DFT results

At the optB88-vdW//r2SCAN+rVV10 level, the reaction O-H* + Hf(MeCp)2Me(OMe) → O-Hf(MeCp)2(OMe)* + CH4 (Hf(MeCp)2Me(OMe) = methoxo(methyl)bis(methylcyclopentadienyl)hafnium) on dried amorphous SiO2 surface exposing strained Si sites (free OH density 1.4 nm⁻²) (1.45 nm² cell) (remark: not checked against measurements; one patch of a glass that a learned potential made; the slab has a lower form) shows a reaction energy (from the separated reactants to the adsorbed products) of -2.94 eV, a reaction energy (from the separated reactants to the separated products) of -2.75 eV, a reaction energy (from the separated reactants to the separated products, with the surface annealed) of -2.94 eV and a desorption energy of the gaseous product of 0.19 eV.
At the ωB97M-V//r2SCAN+rVV10 level, the reaction O-H* + Hf(NMe2)4 → O-Hf(NMe2)3* + HNMe2 (Hf(NMe2)4 = tetrakis(dimethylamido)hafnium) at a full inhibitor layer of aniline (bound by aniline + OH* → C6H6N* + H2O; 4.6 per nm²), less one molecule per cell, on hydroxylated monoclinic HfO2(-111), with 2.3 terminal OH and 2.3 bridging OH per nm² (1.31 nm² cell) (remark: not checked against measurements) shows a reaction energy (from the separated reactants to the separated products) of 1.29 eV.
According to rev-vdW-DF2//r2SCAN+rVV10, the reaction O-H* + Ru(cymene)(chd) → O-Ru(cymene)(chd·H)* (Ru(cymene)(chd) = (1,3-cyclohexadiene)(p-cymene)ruthenium) on TiN(111) with a full monolayer of O at the next-layer N lattice sites and 1/3 ML H bonded to O (0.93 nm² cell) (remark: not checked against measurements) has a reaction energy (from the separated reactants to the adsorbed products) of -0.51 eV.
At the r2SCAN+rVV10 level, the reaction RuCp2 → C10H9Ru* + H* (by C-H scission, with the H going to the surface's O; RuCp2 = bis(cyclopentadienyl)ruthenium) on O-precovered Mo(110) (θ = 0.5 ML, threefold hollows, 2×1 structure) (1.12 nm² cell) (remark: not checked against measurements) shows a reaction energy (from the separated reactants to the adsorbed products) of -0.62 eV.
According to optB88-vdW//r2SCAN+rVV10, the reaction Ru(PhEt)(Et-chd) → Ru(Et-chd)* + PhEt* (Ru(PhEt)(Et-chd) = (1-ethyl-1,4-cyclohexadiene)(ethylbenzene)ruthenium) at a full inhibitor layer of aniline (bound by aniline → C6H6N* + ½ H2; 5.4 per nm²) on bare Cu(111) (1.48 nm² cell) (remark: not checked against measurements; a surface atom is drawn up, over an unknown barrier) has a reaction energy (from the separated reactants to the adsorbed products) of 1.16 eV.
According to optB88-vdW//r2SCAN+rVV10, the reaction N-H* + RuO4 → N-RuO3(OH)* on β-Si3N4(0001) with 6.0 Cl and 6.0 NH per nm² (1.50 nm² cell) (remark: not checked against measurements) has a reaction energy (from the separated reactants to the adsorbed products) of 2.60 eV.
According to rev-vdW-DF2//r2SCAN+rVV10, the reaction C3H8ClSi* + H2O → SiMe3Cl + OH* at a full inhibitor layer of chlorotrimethylsilane (bound by SiMe3Cl → SiC3H8Cl* + ½ H2; 2.5 per nm²) on bare Ru(0001) surface (1.57 nm² cell) (remark: r2SCAN+rVV10 missed its lab check on layers' densities and losses; some of the layer's molecules broke further as it was packed) has a reaction energy (from the separated reactants to the separated products, with the surface annealed) of -0.59 eV.
At the rev-vdW-DF2//r2SCAN+rVV10 level, the reaction O-H* + MoCl5 → O-MoCl4* + HCl at a full inhibitor layer of acetic acid (bound by AcOH + OH* → C2H3O2* + H2O; 4.1 per nm²), less one molecule per cell, on amorphous MoO3 with 4.1 OH/nm² (model of the native oxide on Mo) (1.46 nm² cell) (remark: not checked against measurements; a structure isn't fully relaxed; one patch of a glass that a learned potential made; the reference layer relaxed to a lower form) shows a reaction energy (from the separated reactants to the separated products) of 0.11 eV.